amorphous Al2O3 with 7.2 F per nm², MoO2Cl2 adsorbed on a full inhibitor layer of aniline (bound by aniline → aniline*; 0.9 per nm²), 1.11 nm² cell, gas at 10 Pa by transition-state theory on HSE06-D3(BJ)//r2SCAN+rVV10 (remark: not checked against measurements; one patch of a glass that a learned potential made; the slab has a lower form; with estimated vibrations) → log10 of the equilibrium fractional coverage of the molecular (non-dissociated) precursor state at 400 °C, ignoring its reactions -5.4
a-Si3N4 slab terminated by NH2 (4.3 nm⁻²) and NH (4.3 nm⁻²), MoCl5 adsorbed on a full inhibitor layer of benzoic acid (bound by PhCOOH + NH2* → C7H5O2* + NH3; 4.3 per nm²), 1.16 nm² cell, gas at 10 Pa by transition-state theory on HSE06-D3(BJ)//r2SCAN+rVV10 (remark: not checked against measurements; its electronic state is in doubt; one patch of a glass that a learned potential made; the slab has a lower form; with estimated vibrations) → log10 of the equilibrium fractional coverage of the molecular (non-dissociated) precursor state at 400 °C, ignoring its reactions -9.3
clean Ru(0001), methoxo(methyl)bis(methylcyclopentadienyl)hafnium adsorbed on a full inhibitor layer of 3-hexyne (bound by hexyne → C6H9* + ½ H2; 3.2 per nm²), less one molecule per cell,, 1.57 nm² cell, gas at 10 Pa by transition-state theory on optB88-vdW//r2SCAN+rVV10 (remark: not checked against measurements; with estimated vibrations) → log10 of the equilibrium fractional coverage of the molecular (non-dissociated) precursor state at 250 °C, ignoring its reactions -8.0
clean W(110), MoOCl4 adsorbed on a full inhibitor layer of butanal (bound by butanal → C4H7O* + ½ H2; 4.0 per nm²), 1.48 nm² cell, gas at 10 Pa by transition-state theory on r2SCAN+rVV10 (remark: not checked against measurements; it binds more strongly between the inhibitors; rates may be too high at low temperature; the adsorbed precursor is ionized, so this holds only at about one per cell; with estimated vibrations) → log10 of the equilibrium fractional coverage of the molecular (non-dissociated) precursor state at 400 °C, ignoring its reactions -3.4
bare TiN(100), tricarbonyl(cycloheptatriene)molybdenum adsorbed on a full inhibitor layer of acetic acid (bound by AcOH → C2H3O2* + ½ H2; 5.6 per nm²), 1.78 nm² cell, gas at 10 Pa by transition-state theory on r2SCAN+rVV10 (remark: not checked against measurements; with estimated vibrations) → log10 of the equilibrium fractional coverage of the molecular (non-dissociated) precursor state at 250 °C, ignoring its reactions -8.7
Cu2O(100) with 5.6 bridging OH/nm² (model of native copper oxide), MoCl5 adsorbed on a full inhibitor layer of (dimethylamino)trimethylsilane (bound by SiMe3(NMe2) + H* → SiC3H9* + C2H7N; 2.8 per nm²), 1.43 nm² cell, gas at 10 Pa by transition-state theory on optB88-vdW//r2SCAN+rVV10 (remark: not checked against measurements; its electronic state is in doubt; the adsorbed precursor is ionized, so this holds only at about one per cell; with estimated vibrations) → log10 of the equilibrium fractional coverage of the molecular (non-dissociated) precursor state at 400 °C, ignoring its reactions -6.0
bare C54-phase TiSi2(001), Mo(C6H6)2 adsorbed, 1.57 nm² cell, gas at 10 Pa by transition-state theory on optB88-vdW//r2SCAN+rVV10 (remark: not checked against measurements; a lower, reacted state exists; a structure isn't fully relaxed; the slab has a lower form) → log10 of the equilibrium fractional coverage of the molecular (non-dissociated) precursor state at 250 °C, ignoring its reactions -3.6
clean Mo(110), MoO2Cl2 adsorbed on a full inhibitor layer of trimethoxy(phenyl)silane (bound by SiPh(OMe)3 → SiC9H13O3* + ½ H2; 1.3 per nm²), less one molecule per cell,, 1.54 nm² cell, gas at 10 Pa by transition-state theory on rev-vdW-DF2//r2SCAN+rVV10 (remark: not checked against measurements; with estimated vibrations) → log10 of the equilibrium fractional coverage of the molecular (non-dissociated) precursor state at 400 °C, ignoring its reactions 0.0
OH-terminated amorphous SiO2 (4.1 OH nm⁻²), MoCl5 adsorbed on a full inhibitor layer of butanoic acid (bound by nPrCOOH + OH* → C4H7O2* + H2O; 3.4 per nm²), less one molecule per cell,, 1.45 nm² cell, gas at 10 Pa by transition-state theory on rev-vdW-DF2//r2SCAN+rVV10 (remark: not checked against measurements; one patch of a glass that a learned potential made; the slab has a lower form; with estimated vibrations) → log10 of the equilibrium fractional coverage of the molecular (non-dissociated) precursor state at 400 °C, ignoring its reactions -6.4
clean Cu(111), bis(cyclopentadienyl)cobalt adsorbed on a full inhibitor layer of butanethiol (bound by BuSH → C4H9S* + ½ H2; 6.1 per nm²), 1.48 nm² cell, gas at 10 Pa by transition-state theory on optB88-vdW//r2SCAN+rVV10 (remark: not checked against measurements; with estimated vibrations) → log10 of the equilibrium fractional coverage of the molecular (non-dissociated) precursor state at 250 °C, ignoring its reactions -8.5
clean Co(0001), tricarbonyl(trimethylenemethane)ruthenium adsorbed on a full inhibitor layer of ethanol (bound by EtOH → C2H5O* + ½ H2; 5.4 per nm²), 1.47 nm² cell, gas at 10 Pa by transition-state theory on r2SCAN+rVV10 (remark: not checked against measurements; with estimated vibrations) → log10 of the equilibrium fractional coverage of the molecular (non-dissociated) precursor state at 250 °C, ignoring its reactions -10.7
AlN(0001), with NH2 on three in four of the top Al atoms and NH3 on the rest, carrying the product of N-H* + MoO2Cl2 → N-MoO2Cl* + HCl, H2 adsorbed, 1.00 nm² cell, gas at 10 Pa by transition-state theory on optB88-vdW//r2SCAN+rVV10 (remark: not checked against measurements; the polar slab has an unscreened field; the precursor's own reaction is doubtful; the reference surface relaxed to a lower form) → log10 of the equilibrium fractional coverage of the molecular (non-dissociated) precursor state at 250 °C, ignoring its reactions -7.1
amorphous InGaZnO4 with 6.9 OH per nm², HfCl4 adsorbed on a full inhibitor layer of (dimethylamino)trimethylsilane (bound by SiMe3(NMe2) + H* → SiC3H9* + C2H7N; 3.4 per nm²), 1.16 nm² cell, gas at 10 Pa by transition-state theory on rev-vdW-DF2//r2SCAN+rVV10 (remark: not checked against measurements; one patch of a glass that a learned potential made; the slab has a lower form; with estimated vibrations) → log10 of the equilibrium fractional coverage of the molecular (non-dissociated) precursor state at 250 °C, ignoring its reactions -10.3
hydroxylated m-ZrO2(-111) with 4.5 × 10¹⁴ bridging OH/cm², H2 adsorbed on a full inhibitor layer of aniline (bound by aniline + OH* → C6H6N* + H2O; 2.3 per nm²), 1.33 nm² cell, gas at 10 Pa by transition-state theory on optB88-vdW//r2SCAN+rVV10 (remark: r2SCAN+rVV10 missed its lab check on layers' densities and losses) → log10 of the equilibrium fractional coverage of the molecular (non-dissociated) precursor state at 250 °C, ignoring its reactions -7.6
amorphous TiO2 with 4.1 OH per nm², HfI4 adsorbed, 1.46 nm² cell, gas at 10 Pa by transition-state theory on rev-vdW-DF2//r2SCAN+rVV10 (remark: not checked against measurements; one patch of a glass that a learned potential made) → log10 of the equilibrium fractional coverage of the molecular (non-dissociated) precursor state at 250 °C, ignoring its reactions 0.0
dimerized Si(100)-(2×1) surface saturated with one H atom per dimer atom, SiH3Cl adsorbed, 1.18 nm² cell, gas at 10 Pa by transition-state theory on r2SCAN+rVV10 (remark: not checked against measurements) → log10 of the equilibrium fractional coverage of the molecular (non-dissociated) precursor state at 250 °C, ignoring its reactions -9.4